First-principles data

## cobalt silicide (CoSi₂) [#225], (111) cleavage through a layer of substitutional Al on Co sites, fluorite (C1) structure, 2.05 Al atoms/nm², i.e. 1 per 4 primitive cells of the cleavage plane, no net charge in the cell, fracture between atomic planes separated by 1.53 Å, both surfaces terminated by Si
PBEsol on rescaled r2SCAN geometries results
remark: not checked against measurements
relaxed ΔW_sep per Al atom (bulk-to-surface E_seg, negative if embrittling): -1.17 eV
change in relaxed work of separation ΔW_sep/W_sep,0 relative to the pure crystal: -11.2 %
ideal work of separation to form two relaxed surfaces: 3.04 J m-2

## Fe [#229], (100) cleavage through a layer of substitutional Al on Fe sites, aluminum sheet concentration 3.22/nm², equivalent to 1 in every 4 primitive planar cells, neutral supercell, split at an interlayer distance of 1.39 Å
GGA-PBEsol results
remark: this method missed its lab check
relaxed ΔW_sep per Al atom (bulk-to-surface E_seg, negative if embrittling): -1.00 eV
change in relaxed work of separation ΔW_sep/W_sep,0 relative to the pure crystal: -8.3 %

## Ru [#194], (0001) cleavage through a layer of substitutional Al on Ru sites, aluminum sheet concentration 7.9/nm², equivalent to 1 in every 2 primitive planar cells, neutral supercell, split at an interlayer distance of 2.13 Å
PBEsol on rescaled r2SCAN geometries results
remark: the same calculation in r2SCAN missed its lab check; may be of another magnetic state
relaxed ΔW_sep per Al atom (bulk-to-surface E_seg, negative if embrittling): -0.88 eV
change in relaxed work of separation ΔW_sep/W_sep,0 relative to the pure crystal: -18.4 %